DFT results

At the BEEF-vdW level, a neutral Cl vacancy (next to 1 Ag) in Fr2AgAuCl6 (I4/mmm) (30-atom cell, from the pure elements) (remark: doubtful: it includes the strain energy of another functional's geometry) shows a formation energy of 1.44 eV.
According to LDA, neutral H_i in Pb3Sn2S5 (Immm) (30-atom cell, from the pure elements) (remark: doubtful: it includes the strain energy of another functional's geometry) has a formation energy of 1.05 eV.
At the LDA level, neutral V_O in La3GaO (C2/m) (30-atom cell, from the pure elements) (remark: doubtful: it includes the strain energy of another functional's geometry) shows a formation energy of 6.25 eV.
According to r²SCAN+D4, neutral Ga_In (site 1 of 2) in In2GaAs3 (P21) (24-atom cell, from the pure elements) (remark: doubtful: it includes the strain energy of another functional's geometry) has a formation energy of 0.07 eV.
At the PET-OMAD-S (machine-learned potential) level, neutral V_Se (site 5 of 5) in Cs2PSe5 (P-1) (32-atom cell, from the pure elements) shows a formation energy of 0.31 eV.
At the HSE06 level, neutral V_Cu in SrCu2Se2 (P-3m1) (45-atom cell, from the pure elements) (remark: doubtful: it includes the strain energy of another functional's geometry) shows a formation energy of 0.91 eV.
At the HSE06 level, neutral Al_i in InGa5AlSb7 (Cm) (42-atom cell, from the pure elements) (remark: doubtful: it includes the strain energy of another functional's geometry) shows a formation energy of 2.02 eV.
According to PBEsol, a neutral Ga vacancy (next to 6 Ga and 6 Ti) in TiNbGaC (P-6m2) (32-atom cell, from the pure elements) has a formation energy of 2.95 eV.
According to MACE-MPA-0 (machine-learned potential), neutral V_As in UAsS (I4/mmm) (30-atom cell, from the pure elements) has a formation energy of 1.13 eV.
According to HSE06, neutral Mg_Ge (site 1 of 3) in Sr2MgPd3Ge4 (P-4m2) (30-atom cell, from the pure elements) (remark: doubtful: it includes the strain energy of another functional's geometry) has a formation energy of -0.27 eV.
According to GAM, a neutral Ne interstitial in AuAg2In (P4/mmm) (32-atom cell, from the pure elements) (remark: doubtful: it includes the strain energy of another functional's geometry) has a formation energy of 5.43 eV.
According to r²SCAN, neutral Co_Mg in MgCo6GaC2 (Fm-3m) (40-atom cell, from the pure elements) has a formation energy of 0.68 eV.